Simulation summary

LiLaCe2N4 (Cmcm)
functional: DFT-r2SCAN
energy offset between the first and second valence bands: 0.02 eV

Mg-Ag-Zn compound Mg₅Ag₄Zn₂ (P1̄)
functional: DFT-r2SCAN
σ_abs/V for a small spherical nanoparticle in water at λ = 400–700 nm: 9.4 μm²/μm³
σ_abs/V for a small spherical nanoparticle in water at λ = 700–1350 nm: 4.2 μm²/μm³

bismuth aluminum sulfide BiAlS₂ (P2/c)
functional: DFT-r2SCAN
DOS at EF with SOC: 0.12 per eV per atom

neodymium telluride NdTe₃ (Cmcm)
functional: r²SCAN+rVV10
imaginary part of the interband dielectric function at 3 eV: 7.6
imaginary part of the interband dielectric function at 5 eV: 9.6

C₉H₇ClO₂ (P2₁/c)
functional: r²SCAN+rVV10
electron effective mass at 5° from the c axis: 6.8 mₑ
electron effective mass along [010]: 6.9 mₑ
electron eff. mass (5° off the (100) normal): 32 mₑ

La8As5S3 (R-3m)
functional: r²SCAN+rVV10
shear modulus μ: 45.1 GPa
modulus of elasticity: 113 GPa
ν: 0.25
theoretical density: 5.89 g/cc
K: 76.9 GPa
universal anisotropy factor AU: 1.1

Ni₁₂Ge₃Sb (P4/mmm)
functional: DFT-r2SCAN
imaginary part of the interband dielectric function at 3 eV: 9.0
imaginary part of the interband dielectric function at 5 eV: 8.7

Cu₂SiS₃ (Cmc2₁)
functional: DFT-r2SCAN
C44: 32.4 GPa
C55: 34.5 GPa
C66: 37.6 GPa